First-principles data

[ωB97M-V//r²SCAN+rVV10] MgCp2 adsorbed on chlorinated monoclinic HfO2(-111), with 2.3 terminal Cl and 6.9 bridging Cl per nm², coverage 0.76 per nm², intact (remark: not checked against measurements): adsorption energy (negative if bound) = -0.60 eV
[r²SCAN+rVV10] HfCl4 adsorbed on α-quartz SiO2(10-10) with 7.6 vicinal silanols per nm², coverage 0.76 per nm², intact (remark: this method missed its lab check): adsorption energy (negative if bound) = -1.02 eV
[HSE06-D3//r²SCAN+rVV10] atomic S adsorbed on bare α-Al2O3(0001), coverage 0.73 per nm² (remark: not checked against measurements): adsorption energy (negative if bound) = -1.95 eV
[r²SCAN+rVV10] Si2H6 adsorbed on Si(111), with one H on each top Si atom, coverage 0.87 per nm², intact (remark: not checked against measurements): adsorption energy (negative if bound) = -0.19 eV
[rev-vdW-DF2] H2O adsorbed on Mo(110) already carrying 8.0 O adatoms per square nanometre, 1.12 nm² cell (remark: this method missed its lab check on clean surfaces): adsorption energy (negative if bound) = -0.79 eV, change in adsorption energy from the clean surface (positive if weaker) = -0.10 eV